DFT results

## methylated a-SiO2 (SiOCH model) with 2.8 Si-CH3 and 1.4 OH per nm², tricarbonyl(trimethylenemethane)ruthenium adsorbed on a full inhibitor layer of (dimethylamino)dimethyl(octyl)silane (bound by SiMe2(nOct)(NMe2) + H* → SiC10H23* + C2H7N; 0.7 per nm²), 1.45 nm² cell
transition-state theory on r²SCAN+rVV10 results
remark: not checked against measurements; one patch of a glass that a learned potential made; the slab may have a lower form; with estimated vibrations
log10 of the rate constant of molecular desorption in s⁻¹ (150 °C): 12.6